Relaxed structures from a DFT study of interstitial Zr at the 90° Shockley partial in Si (Fd-3m)

They can include metastable forms and reference structures, such as a clean host or a free molecule. Learned potentials proposed many of the starting structures, and made any amorphous part.

The defect in the dipole's cell (Si576Zr, charge +1, net moment 1 μB), relaxed in r2SCAN:
577
Lattice="18.8433 -18.9121 -0.0004 21.0148 18.9121 -0.0003 0 0 15.3992" pbc="T T T"
Si 16.476 -12.977 0.034
Si 23.09 -12.993 0.043
Si 18.688 -12.195 0.033
Si 25.262 -12.159 0.038
Si 11.937 -9.841 0.026
Si 7.474 -6.657 0.048
Si 9.704 -5.788 0.044
Si 35.416 2.766 0.045
Si 30.807 3.393 0.019
Si 30.739 5.811 0.037
Si 32.973 6.672 0.034
Si 26.258 9.049 0.006
Si 28.495 9.856 0.029
Si 15.157 12.196 0.029
Si 21.753 12.212 0.032
Si 17.34 13.004 0.029
Si 23.969 12.995 0.044
Si 21.019 -16.153 0.091
Si 16.602 -15.335 0.065
Si 9.693 -3.372 0.066
Si 5.069 -2.751 0.102
Si 31.739 -2.758 0.086
Si 38.001 -0.392 0.148
Si 8.651 2.898 0.127
Si 4.351 3.567 0.097
Si 17.248 15.355 0.065
Si 23.873 15.356 0.082
Si 19.428 16.159 0.08
Si 31.396 -0.414 0.247
Si 2.493 0.402 0.176
Si 35.765 0.417 0.157
Si 4.747 -0.394 0.252
Si 9.092 0.619 0.53
Si 11.359 0.631 1.426
Si 15.738 -0.393 1.695
Si 24.631 0.392 1.73
Si 26.321 -3.677 1.84
Si 13.144 -3.472 1.824
Si 19.885 -3.542 1.837
Si 15.443 -2.739 1.823
Si 22.118 -2.742 1.834
Si 28.739 -0.898 1.762
Si 22.377 -0.392 1.775
Si 17.997 0.4 1.763
Si 18.281 2.75 1.821
Si 24.95 2.728 1.842
Si 11.778 2.912 1.786
Si 13.991 3.6 1.806
Si 20.518 3.553 1.838
Si 14.054 5.939 1.846
Si 21.934 -9.861 1.921
Si 15.305 -9.823 1.925
Si 28.521 -9.793 1.871
Si 24.126 -9.068 1.914
Si 17.535 -9.047 1.916
Si 30.732 -6.775 1.872
Si 17.555 -6.687 1.877
Si 24.121 -6.735 1.88
Si 26.32 -5.995 1.864
Si 13.083 -5.853 1.878
Si 19.786 -5.9 1.873
Si 32.894 -5.922 1.945
Si 28.552 -3.151 1.856
Zr 29.976 1.221 1.906
Si 27.259 3.464 1.857
Si 20.628 5.912 1.872
Si 27.351 5.856 1.895
Si 29.603 6.629 1.949
Si 16.256 6.717 1.867
Si 22.862 6.7 1.884
Si 9.689 6.802 1.864
Si 16.275 9.064 1.904
Si 22.897 9.063 1.918
Si 11.903 9.818 1.87
Si 25.129 9.843 1.931
Si 18.474 9.86 1.914
Si 17.712 -16.143 2.008
Si 19.906 -15.352 2.009
Si 13.126 -12.979 1.968
Si 19.79 -12.999 1.966
Si 15.352 -12.188 1.958
Si 21.985 -12.21 1.962
Si 10.817 -9.025 1.953
Si 10.826 -6.62 1.956
Si 6.318 -5.889 1.978
Si 32.811 -3.571 1.993
Si 6.246 -3.516 2.015
Si 34.982 -2.771 1.995
Si 8.466 -2.65 2.026
Si 5.446 2.767 2.033
Si 32.135 2.798 2.005
Si 34.345 3.575 1.993
Si 7.574 3.661 2.04
Si 7.512 5.993 1.97
Si 29.613 9.036 1.953
Si 18.437 12.214 1.951
Si 25.107 12.215 1.964
Si 20.638 13.003 1.962
Si 20.537 15.358 2.002
Si 22.735 16.149 2.014
Si 1.427 -0.401 2.096
Si 34.729 -0.415 2.097
Si 39.039 0.411 2.082
Si 5.812 0.42 2.203
Si 32.509 0.36 2.197
Si 8.091 -0.312 2.39
Si 12.373 -0.303 3.42
Si 14.665 0.409 3.596
Si 12.022 -2.645 3.741
Si 19.064 -0.398 3.698
Si 25.572 -0.424 3.683
Si 27.808 0.259 3.672
Si 21.316 0.408 3.711
Si 14.997 2.753 3.722
Si 17.217 3.547 3.749
Si 10.778 3.761 3.736
Si 18.636 -9.843 3.848
Si 25.222 -9.832 3.845
Si 20.849 -9.056 3.842
Si 27.419 -9.058 3.803
Si 14.171 -9.048 3.846
Si 14.193 -6.666 3.808
Si 20.865 -6.699 3.806
Si 27.411 -6.74 3.794
Si 29.638 -6.08 3.805
Si 16.447 -5.902 3.798
Si 23.075 -5.906 3.802
Si 29.646 -3.781 3.814
Si 23.157 -3.552 3.771
Si 16.542 -3.538 3.755
Si 18.801 -2.75 3.759
Si 25.371 -2.778 3.765
Si 28.32 2.626 3.818
Si 21.599 2.758 3.762
Si 23.862 3.547 3.772
Si 17.321 5.906 3.787
Si 23.968 5.909 3.805
Si 10.783 6.066 3.776
Si 13.001 6.745 3.775
Si 19.537 6.704 3.8
Si 26.225 6.669 3.82
Si 13.001 9.066 3.795
Si 19.568 9.063 3.835
Si 15.188 9.865 3.827
Si 21.784 9.851 3.847
Si 21.018 -16.155 3.944
Si 16.59 -15.342 3.933
Si 16.469 -12.984 3.893
Si 23.087 -12.996 3.894
Si 18.682 -12.201 3.887
Si 25.259 -12.164 3.89
Si 11.931 -9.85 3.876
Si 7.475 -6.658 3.897
Si 9.705 -5.789 3.893
Si 9.695 -3.372 3.915
Si 31.713 -2.75 3.902
Si 30.754 3.368 3.921
Si 4.349 3.564 3.948
Si 30.719 5.794 3.876
Si 32.959 6.659 3.891
Si 26.257 9.052 3.851
Si 28.495 9.854 3.879
Si 15.148 12.208 3.863
Si 21.753 12.211 3.882
Si 17.333 13.011 3.878
Si 23.969 12.995 3.893
Si 17.235 15.364 3.925
Si 23.873 15.355 3.933
Si 19.418 16.161 3.93
Si 5.069 -2.751 3.952
Si 37.959 -0.393 4.005
Si 2.491 0.4 4.03
Si 35.402 2.759 3.961
Si 8.653 2.898 3.977
Si 4.747 -0.395 4.103
Si 35.698 0.402 4.054
Si 31.121 -0.446 4.157
Si 9.097 0.62 4.38
Si 11.364 0.631 5.275
Si 28.962 -0.629 5.448
Si 15.737 -0.393 5.547
Si 17.995 0.4 5.618
Si 24.584 0.401 5.634
Si 11.78 2.913 5.635
Si 28.52 -9.801 5.724
Si 30.736 -6.802 5.731
Si 17.549 -6.693 5.73
Si 24.145 -6.708 5.731
Si 13.082 -5.853 5.728
Si 19.778 -5.905 5.727
Si 26.348 -5.945 5.714
Si 26.395 -3.612 5.691
Si 13.144 -3.472 5.674
Si 19.875 -3.546 5.693
Si 28.603 -2.921 5.693
Si 15.442 -2.739 5.674
Si 22.106 -2.745 5.695
Si 22.346 -0.393 5.654
Si 24.946 2.74 5.697
Si 18.28 2.75 5.673
Si 27.247 3.496 5.748
Si 13.994 3.601 5.655
Si 20.517 3.553 5.69
Si 14.055 5.94 5.695
Si 20.628 5.912 5.722
Si 27.338 5.873 5.747
Si 16.256 6.719 5.714
Si 22.862 6.7 5.735
Si 9.689 6.796 5.715
Si 16.273 9.067 5.746
Si 11.906 9.798 5.726
Si 13.099 -13.011 5.823
Si 19.793 -12.996 5.818
Si 15.326 -12.205 5.809
Si 21.989 -12.203 5.813
Si 21.942 -9.851 5.772
Si 15.294 -9.836 5.776
Si 17.525 -9.055 5.768
Si 10.816 -9.026 5.803
Si 24.136 -9.049 5.765
Si 10.826 -6.621 5.806
Si 6.319 -5.89 5.827
Si 32.888 -5.923 5.782
Si 32.808 -3.574 5.816
Si 34.965 -2.748 5.848
Si 7.512 5.989 5.821
Si 29.602 6.622 5.805
Si 29.613 9.03 5.802
Si 22.897 9.062 5.768
Si 25.13 9.842 5.781
Si 18.473 9.861 5.762
Si 18.435 12.216 5.798
Si 25.107 12.214 5.812
Si 20.636 13.003 5.81
Si 20.532 15.359 5.85
Si 17.715 -16.143 5.865
Si 19.909 -15.35 5.862
Si 6.247 -3.517 5.864
Si 8.467 -2.651 5.875
Si 1.417 -0.404 5.944
Si 39.023 0.408 5.929
Si 31.973 2.662 5.875
Si 5.447 2.765 5.883
Si 34.191 3.533 5.852
Si 7.574 3.659 5.89
Si 22.732 16.147 5.863
Si 34.566 -0.406 5.968
Si 32.254 0.314 6.076
Si 5.817 0.419 6.05
Si 8.094 -0.312 6.237
Si 12.374 -0.302 7.271
Si 27.97 0.305 7.398
Si 14.666 0.409 7.449
Si 25.694 -0.404 7.513
Si 27.416 -6.738 7.639
Si 29.635 -6.064 7.64
Si 16.445 -5.901 7.65
Si 29.639 -3.762 7.618
Si 16.539 -3.538 7.608
Si 23.179 -3.539 7.62
Si 25.397 -2.75 7.606
Si 18.796 -2.75 7.614
Si 12.022 -2.644 7.591
Si 19.054 -0.397 7.56
Si 21.3 0.411 7.583
Si 28.394 2.641 7.636
Si 14.998 2.754 7.574
Si 21.598 2.76 7.616
Si 17.218 3.55 7.601
Si 23.86 3.55 7.63
Si 10.778 3.759 7.586
Si 17.32 5.909 7.636
Si 10.783 6.064 7.627
Si 13.002 6.74 7.628
Si 16.463 -12.988 7.738
Si 23.089 -12.994 7.743
Si 18.677 -12.202 7.735
Si 25.26 -12.162 7.739
Si 11.931 -9.847 7.727
Si 18.637 -9.843 7.697
Si 25.224 -9.829 7.694
Si 20.851 -9.052 7.691
Si 27.42 -9.056 7.651
Si 14.169 -9.047 7.696
Si 7.475 -6.658 7.746
Si 14.193 -6.666 7.658
Si 20.873 -6.694 7.655
Si 23.086 -5.894 7.651
Si 9.705 -5.789 7.743
Si 30.722 5.796 7.741
Si 23.967 5.911 7.659
Si 19.538 6.703 7.651
Si 26.222 6.677 7.678
Si 32.952 6.667 7.742
Si 13.003 9.059 7.651
Si 19.568 9.062 7.683
Si 26.255 9.056 7.705
Si 21.785 9.849 7.697
Si 15.189 9.864 7.672
Si 28.495 9.854 7.728
Si 15.15 12.205 7.703
Si 21.752 12.209 7.73
Si 17.333 13.011 7.725
Si 23.97 12.992 7.743
Si 21.023 -16.154 7.792
Si 16.565 -15.348 7.773
Si 9.695 -3.372 7.764
Si 31.758 -2.868 7.791
Si 5.069 -2.753 7.8
Si 37.93 -0.393 7.845
Si 35.368 2.759 7.782
Si 8.653 2.896 7.827
Si 30.729 3.384 7.758
Si 4.353 3.566 7.797
Si 17.23 15.363 7.765
Si 23.873 15.352 7.78
Si 19.411 16.163 7.776
Si 4.752 -0.396 7.947
Si 2.499 0.401 7.869
Si 35.657 0.398 7.877
Si 31.298 -0.59 8.133
Si 9.095 0.618 8.23
Si 11.361 0.631 9.126
Si 29.069 -0.623 9.196
Si 15.735 -0.392 9.403
Si 26.424 -3.591 9.529
Si 13.143 -3.471 9.525
Si 19.886 -3.541 9.541
Si 28.64 -2.905 9.516
Si 15.441 -2.738 9.526
Si 22.12 -2.737 9.54
Si 22.393 -0.388 9.494
Si 17.994 0.402 9.478
Si 24.652 0.402 9.46
Si 24.969 2.746 9.545
Si 18.281 2.752 9.526
Si 11.779 2.912 9.486
Si 13.993 3.6 9.507
Si 20.52 3.553 9.546
Si 14.055 5.938 9.548
Si 15.297 -9.835 9.624
Si 21.948 -9.845 9.62
Si 28.521 -9.798 9.572
Si 17.528 -9.052 9.616
Si 24.143 -9.04 9.613
Si 30.735 -6.787 9.572
Si 17.554 -6.69 9.579
Si 24.158 -6.696 9.578
Si 32.91 -5.967 9.648
Si 13.081 -5.851 9.578
Si 19.785 -5.9 9.575
Si 26.363 -5.928 9.559
Si 27.27 3.483 9.558
Si 20.628 5.912 9.575
Si 27.342 5.861 9.596
Si 16.255 6.723 9.564
Si 22.863 6.698 9.589
Si 9.69 6.798 9.564
Si 16.272 9.072 9.597
Si 22.897 9.062 9.62
Si 11.903 9.81 9.572
Si 25.131 9.841 9.636
Si 18.474 9.86 9.61
Si 18.436 12.212 9.644
Si 17.712 -16.141 9.7
Si 19.907 -15.347 9.705
Si 13.102 -13.011 9.667
Si 19.796 -12.992 9.664
Si 15.328 -12.204 9.657
Si 21.991 -12.198 9.661
Si 10.815 -9.022 9.653
Si 10.825 -6.619 9.656
Si 6.318 -5.891 9.677
Si 32.852 -3.636 9.7
Si 6.246 -3.518 9.713
Si 34.986 -2.755 9.705
Si 8.466 -2.651 9.725
Si 39.039 0.412 9.749
Si 31.974 2.661 9.699
Si 5.449 2.766 9.731
Si 34.193 3.531 9.693
Si 7.575 3.66 9.739
Si 7.513 5.991 9.67
Si 29.599 6.634 9.654
Si 29.611 9.037 9.654
Si 25.107 12.213 9.665
Si 20.636 13.003 9.657
Si 20.532 15.358 9.694
Si 22.732 16.147 9.708
Si 1.427 -0.402 9.777
Si 34.625 -0.407 9.842
Si 5.814 0.419 9.899
Si 32.337 0.318 9.996
Si 8.092 -0.313 10.088
Si 12.368 -0.303 11.122
Si 28.076 0.298 11.206
Si 25.769 -0.401 11.343
Si 14.659 0.41 11.299
Si 25.417 -2.741 11.444
Si 12.02 -2.645 11.441
Si 19.078 -0.396 11.408
Si 21.339 0.407 11.427
Si 14.996 2.753 11.425
Si 10.777 3.76 11.436
Si 18.643 -9.837 11.545
Si 25.227 -9.825 11.542
Si 14.173 -9.042 11.544
Si 20.857 -9.046 11.539
Si 27.423 -9.049 11.499
Si 14.196 -6.663 11.507
Si 20.881 -6.688 11.503
Si 27.423 -6.729 11.486
Si 29.641 -6.049 11.487
Si 16.449 -5.898 11.498
Si 23.095 -5.887 11.498
Si 29.652 -3.743 11.458
Si 16.544 -3.536 11.456
Si 23.195 -3.531 11.463
Si 18.804 -2.747 11.461
Si 28.426 2.643 11.458
Si 21.609 2.758 11.468
Si 23.875 3.542 11.477
Si 17.215 3.552 11.45
Si 17.319 5.911 11.486
Si 23.973 5.905 11.512
Si 10.783 6.064 11.477
Si 13 6.745 11.477
Si 19.536 6.706 11.501
Si 26.23 6.664 11.527
Si 13.002 9.065 11.498
Si 19.567 9.063 11.533
Si 15.193 9.855 11.533
Si 21.784 9.851 11.547
Si 21.022 -16.153 11.636
Si 16.582 -15.338 11.617
Si 16.473 -12.98 11.584
Si 23.09 -12.992 11.592
Si 18.685 -12.195 11.582
Si 25.261 -12.158 11.588
Si 11.935 -9.842 11.575
Si 7.474 -6.657 11.598
Si 9.704 -5.788 11.594
Si 9.693 -3.372 11.615
Si 31.782 -2.876 11.642
Si 5.068 -2.752 11.649
Si 35.391 2.769 11.617
Si 30.751 3.396 11.589
Si 4.352 3.568 11.644
Si 30.731 5.805 11.582
Si 32.961 6.674 11.586
Si 26.258 9.049 11.559
Si 28.495 9.856 11.58
Si 15.159 12.192 11.576
Si 21.752 12.211 11.579
Si 17.341 13.002 11.576
Si 23.968 12.994 11.593
Si 17.245 15.351 11.617
Si 23.872 15.355 11.629
Si 19.424 16.16 11.626
Si 37.998 -0.389 11.679
Si 2.492 0.401 11.716
Si 35.765 0.419 11.698
Si 8.652 2.897 11.677
Si 4.747 -0.395 11.796
Si 31.374 -0.594 12.017
Si 9.092 0.619 12.08
Si 11.358 0.631 12.977
Si 29.133 -0.617 13.062
Si 15.734 -0.393 13.246
Si 22.433 -0.392 13.344
Si 17.992 0.403 13.315
Si 24.719 0.383 13.31
Si 11.778 2.912 13.336
Si 28.521 -9.796 13.42
Si 30.737 -6.781 13.42
Si 17.558 -6.685 13.427
Si 24.161 -6.693 13.426
Si 13.082 -5.852 13.427
Si 19.789 -5.897 13.422
Si 26.367 -5.923 13.406
Si 26.427 -3.584 13.373
Si 13.143 -3.471 13.374
Si 19.893 -3.538 13.388
Si 28.642 -2.892 13.357
Si 15.441 -2.738 13.373
Si 22.13 -2.738 13.385
Si 24.98 2.731 13.4
Si 18.28 2.753 13.372
Si 27.285 3.464 13.379
Si 13.991 3.601 13.357
Si 20.518 3.555 13.389
Si 14.053 5.94 13.397
Si 20.628 5.913 13.423
Si 16.255 6.718 13.418
Si 22.863 6.7 13.435
Si 9.69 6.8 13.413
Si 11.904 9.814 13.421
Si 17.724 -16.139 13.545
Si 13.119 -12.993 13.51
Si 19.799 -12.99 13.513
Si 15.342 -12.192 13.503
Si 21.994 -12.196 13.51
Si 15.304 -9.825 13.472
Si 21.95 -9.842 13.469
Si 10.818 -9.023 13.502
Si 17.533 -9.046 13.465
Si 24.145 -9.037 13.462
Si 10.826 -6.619 13.507
Si 6.317 -5.889 13.527
Si 32.908 -5.948 13.51
Si 34.993 -2.763 13.547
Si 32.025 2.675 13.507
Si 34.226 3.557 13.529
Si 27.356 5.852 13.451
Si 7.512 5.991 13.518
Si 29.61 6.63 13.499
Si 29.614 9.036 13.505
Si 16.275 9.065 13.454
Si 22.896 9.063 13.469
Si 25.13 9.841 13.484
Si 18.475 9.858 13.463
Si 18.439 12.211 13.498
Si 25.106 12.214 13.514
Si 20.639 13.003 13.51
Si 20.539 15.358 13.546
Si 19.916 -15.345 13.553
Si 32.838 -3.61 13.578
Si 6.244 -3.516 13.564
Si 8.464 -2.65 13.575
Si 1.434 -0.401 13.637
Si 34.75 -0.404 13.632
Si 39.049 0.414 13.612
Si 5.445 2.767 13.581
Si 7.573 3.66 13.589
Si 22.737 16.149 13.561
Si 5.809 0.419 13.749
Si 32.536 0.37 13.762
Si 8.088 -0.312 13.938
Si 12.371 -0.303 14.971
Si 28.161 0.246 15.11
Si 14.662 0.409 15.146
Si 19.068 -0.396 15.242
Si 25.799 -0.408 15.236
Si 27.424 -9.046 15.347
Si 27.421 -6.725 15.334
Si 29.643 -6.04 15.335
Si 16.449 -5.899 15.346
Si 23.092 -5.892 15.347
Si 29.65 -3.728 15.298
Si 16.543 -3.536 15.304
Si 23.191 -3.533 15.314
Si 25.417 -2.751 15.297
Si 18.803 -2.748 15.306
Si 12.021 -2.645 15.291
Si 21.323 0.408 15.251
Si 28.409 2.646 15.317
Si 14.996 2.753 15.273
Si 21.603 2.758 15.31
Si 17.216 3.549 15.3
Si 23.868 3.545 15.317
Si 10.776 3.761 15.286
Si 17.32 5.907 15.338
Si 10.782 6.066 15.326
Si 12.999 6.746 15.326
Si 13.001 9.067 15.347
Si 18.643 -9.836 15.394
Si 25.227 -9.825 15.391
Si 14.176 -9.042 15.394
Si 20.856 -9.048 15.389
Si 14.196 -6.662 15.356
Si 20.878 -6.689 15.352
Si 23.97 5.907 15.356
Si 19.536 6.705 15.351
Si 26.228 6.663 15.372
Si 19.568 9.063 15.385
Si 15.192 9.857 15.385
Si 21.784 9.852 15.397
